Within DFT-r2SCAN, a (100)-oriented surface of orthorhombic IrPdGe2 [Pmn21] (3.6 Å film) is found to have an electron work function of 4.83 eV.
cubic In4SbP3 [P-43m] was studied in DFT-r2SCAN, where its conduction-band effective mass equals 0.04 m₀.
Within vdW-DF, a 2D sheet of monoclinic ZrSSe [P2/m] (1 layer) is found to have a conduction-band effective mass of 0.41 m₀.
rhombohedral ScFe3 [R-3m] was studied in PBEsol+DMFT, where its maximum long-time d-shell magnetic moment in the paramagnetic phase equals 1.463 Bohr magnetons and its maximum short-time (τ = 0) d-shell moment equals 2.216 Bohr magnetons.
Sc substituting for Zn in Cu2ZnSnS4 [I-4] (1 in 4) was studied in MACE-MPA-0 (machine-learned potential), where its ΔE_sub equals -1.99 eV.
Within DFT-r2SCAN, a (11-20)-oriented surface of rhombohedral MgCdZn2Te4 [R3m] (4.4 Å film) is found to have an IP of 5.78 eV.
Within HSE12, Mg3Y3PdGa2 [P31m] is found to have a near-Fermi-level density of states (DOS, window half-width ≈ 0.4 eV) of 0.524 states/eV per atom.
Within DFT-PBEsol, Au substituting for Ge in Ag2GeSiTe4 [Fmm2] (1 in 4) is found to have a near-Fermi-level density of states (DOS, window half-width ≈ 0.4 eV) of 0.260 states/eV per atom.
Within EAM (force field), rhombohedral Ti2CoAl [R3m] (remark: doubtful: it relaxed to a cell whose proportions differ from the given one's by over 8%) is found to have a volume of 15.9 Å3/atom.
The (010) surface of Ti2N2O [Cmc21] (6.0 Å film) was studied in N12-SX, where its electron affinity (EA) equals 2.14 eV.
Within DFT-r2SCAN, Cu_{Ga}⁰ in rhombohedral CuGaSn2O6 [R3] (40-atom cell) is found to have a mean radial displacement of the defect's first coordination shell (positive outward) of 0.110 Å and a greatest distance moved by any host atom of 0.212 Å.
Within DFT-r2SCAN, V2Te [P4/nmm] is found to have a near-Fermi-level density of states (DOS, window half-width ≈ 0.4 eV) of 0.765 states/eV per atom.
Within DFT-HSE06, a (010)-oriented surface of monoclinic Mg2GeSiO6 [P21/c] (10.1 Å film) is found to have a mean nearest-neighbour (NN) spacing of 1.810 Å, a distance between the top and bottom atomic planes of the slab of 9.624 Å and a minimum interatomic distance of 1.647 Å.
Pd_{Cu} in hexagonal β-CuCNS (1 in 8) was studied in DFT-HSE06 (remark: doubtful), where its net μ_spin per cell equals 0.111 Bohr magnetons and its max. atomic spin moment ms equals 0.055 Bohr magnetons.
Within r2SCAN+SOC, a neutral Nb-on-Pt antisite in Nb6VPt [I4/mmm] (32-atom cell) is found to have a near-Fermi-level density of states (DOS, window half-width ≈ 0.4 eV) of 0.973 states/eV per atom.
Within DFT-r2SCAN, Ir_{Ge} in hexagonal MnCoGe [P63/mmc] (1 in 12) is found to have a near-Fermi-level density of states (DOS, window half-width ≈ 0.4 eV) of 0.622 states/eV per atom, a near-EF spin polarization of -2.42 %, a net μ_spin per cell of 45.62 Bohr magnetons and a max. atomic spin moment ms of 3.408 Bohr magnetons.
A (110)-oriented surface of tetragonal Ti3MoNi2 [P4/mmm] (8.7 Å film) was studied in DFT-r2SCAN, where its specific surface energy equals 2.11 J m⁻².
Within DFT-HSE06, the (101) surface of Ag2In2Sn [P4/mbm] (9.1 Å film) (remark: doubtful) is found to have a near-Fermi-level density of states (DOS, window half-width ≈ 0.2 eV) of 0.321 states/eV per atom.
tetragonal CsO2 [I4/mmm] was studied in DFT-r2SCAN, where its near-Fermi-level density of states (DOS, window half-width ≈ 0.2 eV) equals 2.309 states/eV per atom and its Fermi-surface average of vF equals 0.929 10⁵ m/s.
monoclinic ScNbO4 [C2/c] was studied in r2SCAN+D3(BJ), where its conduction-band effective mass equals 1.57 m₀.
A (11-20)-oriented surface of rhombohedral La2SbSe [R-3m] (11.1 Å film) was studied in DFT (LDA), where its electron work function equals 3.23 eV.
Sn_{Ga} (site 2 of 7) in monoclinic InGa7P5As3 [Pm] (1 in 28) was studied in DFT-r2SCAN (remark: doubtful), where its ΔE_sub equals 1.78 eV.
A (110)-oriented surface of orthorhombic GaO [Imm2] (5.8 Å film) was studied in DFT-r2SCAN, where its specific surface energy equals 2.09 J m⁻².
A (010)-oriented surface of orthorhombic Sc2Se3 [Fddd] (5.4 Å film) was studied in DFT-r2SCAN, where its IP equals 5.77 eV.
Within DFT-PBEsol, trigonal CdBiSb [P3m1] (remark: without LO-TO splitting) is found to have a highest Γ-point phonon frequency of 111 cm-1.
Within BEEF-vdW, Se_{S} (next to 3 Hf and 3 Zr) in trigonal HfZr3C2S2 [P3m1] (1 in 8) is found to have a near-Fermi-level density of states (DOS, window half-width ≈ 0.4 eV) of 0.237 states/eV per atom.
The (100) surface of V4WRu [Cmmm] (8.4 Å film) was studied in DFT-HSE06 (remark: doubtful: it includes the strain energy of another functional's geometry), where its specific surface energy equals 3.23 J m⁻².
triclinic Au4In4Sn3Sb [P1] was studied in DFT-HSE06, where its near-Fermi-level density of states (DOS, window half-width ≈ 0.4 eV) equals 0.340 states/eV per atom.
Cu_{Si} in β-WSi2 (1 in 18) was studied in DFT-HSE06, where its theoretical E_gap (HOMO-LUMO) equals 0.000 eV.
V_{Sb}⁰ (site 3 of 5) in triclinic In7PAsSb5 [P1] (28-atom cell, from the pure elements) was studied in DFT-PBEsol, where its energy of formation equals 2.10 eV.
A (100)-oriented surface of orthorhombic LaGa2Al4 [Cmmm] (10.6 Å film) was studied in DFT-PBEsol, where its near-Fermi-level density of states (DOS, window half-width ≈ 0.2 eV) equals 0.457 states/eV per atom.
tetragonal Mg3Pt4Zn [I4/mmm] was studied in HLE17, where its near-Fermi-level density of states (DOS, window half-width ≈ 0.4 eV) equals 0.235 states/eV per atom.